DFT results

LiO$_{4}$Rb$_{7}$ in P-43m, #215 by DFT (LDA) → effective mass of electrons 0.34 m_e
CoPt3 in C2/m by hybrid DFT (HSE06) → calculated energy band gap 0.00 eV